First-principles data

Within LAK, ordered Ti0.5Zr0.5B2 [P6/mmm] is found to have an average volume per atom of 9.6 Å^3/atom.
Within PET-OMAD-S (machine-learned potential), Mg3CdS4 [P-4m2] is found to have an average volume per atom of 23.1 Å^3/atom.
Within PET-OMat-S (machine-learned potential), LiLaTe2 [P-3m1] is found to have an average volume per atom of 32.0 Å^3/atom.
Within SG4, CuGa3P2Se2 [P-4m2] is found to have an average volume per atom of 20.7 Å^3/atom.